Calculated properties

Co substituting for Ni (next to 3 Al, 1 Cu, 3 Ni and 4 Ti) in Ti2Ni3CuAl2 in P3m1 (1 in 12) was studied in r²SCAN+rVV10, where its N(E) within ~0.4 eV of EF equals 0.540 states/eV per atom. A neutral Pd vacancy (8-fold site) in Ca3HfPd4 in P4/mmm (32-atom cell) was studied in LAK (remark: doubtful), where its N(E) within ~0.4 eV of EF equals 0.490 states/eV per atom. Within MS-B86bl, a lead-for-indium substitution in InAl5N5As in P3m1, #156 (1 of 4 replaced) is found to have a N(E) within ~0.4 eV of EF of 0.087 states/eV per atom. Within rMS-RPBEl, neutral antisite lanthanum on the nickel sublattice (6-fold site) in LaZrNi8B2 in P6/mmm, #191 (supercell of 36 atoms) is found to have a N(E) within ~0.4 eV of EF of 0.555 states/eV per atom. EuZn2Si2 in Fmmm was studied in PBEsol, where its N(E) within ~0.4 eV of EF equals 0.623 states/eV per atom, its spin polarization P close to the Fermi level equals 57.32 %, its Hill-averaged shear modulus GH equals 41.55 GPa, its Hill-averaged Young's modulus equals 106.5 GPa, its maximum local spin moment equals 6.761 Bohr magnetons and its Poisson's ratio (Voigt–Reuss–Hill average) equals 0.281. An indium-for-gallium substitution (3-fold site) in BaMg2Ga6 in Immm, #71 (1 of 24 replaced) was studied in r2SCAN, where its N(E) within ~0.4 eV of EF equals 0.300 states/eV per atom. Within PBEsol, a zinc-for-palladium substitution (site 4 of 4) in Sc3Pd7 in P-1, #2 (1 of 21 replaced) is found to have a N(E) within ~0.4 eV of EF of 0.311 states/eV per atom. Within vdW-DF2, Sb4Se3 in C2/m is found to have a N(E) within ~0.4 eV of EF of 0.124 states/eV per atom. A lead-for-germanium substitution (site 1 of 2) in Ba4Ge2O in P21/m, #11 (1 of 8 replaced) was studied in WC, where its N(E) within ~0.4 eV of EF equals 0.344 states/eV per atom. Sr4BiTe3 in Pm-3m, #221 was studied in PBEsol, where its N(E) within ~0.4 eV of EF equals 0.478 states/eV per atom. A neutral zinc vacancy in CaCu2Zn2 in I4/mmm, #139 (supercell of 25 atoms) was studied in HSE06, where its N(E) within ~0.4 eV of EF equals 0.367 states/eV per atom. A neutral calcium vacancy in Ca3LaY3Te8 in R-3m, #166 (supercell of 30 atoms) was studied in r2SCAN, where its N(E) within ~0.4 eV of EF equals 0.266 states/eV per atom.